First-principles data

Compound  Space group  System  Functional  Remark  Result
ordered Si0.5Ge0.1Sn0.4  #119  Si_Sn× (site 1 of 2), 30-atom supercell  PBEsol  -  theoretical HOMO-LUMO gap 0.186 eV
Zr2IrPt3Si4  #115  Pt_Ir×, 40-atom supercell  r2SCAN  -  density of states N(E) averaged over approximately EF ± 0.4 eV 0.238 states/eV per atom
La2Ru3Fe  #166  Ba_La, substitution level 1/8  r2SCAN  doubtful: it includes the strain energy of another functional's geometry  ΔE_sub 1.90 eV
Pb3Sn2S4Se  #44  V_Sn× (site 2 of 2), 30-atom supercell  HISS  -  theoretical largest spacing between adjacent energy levels near the Fermi level 0.364 eV; theoretical HOMO-LUMO gap 0.364 eV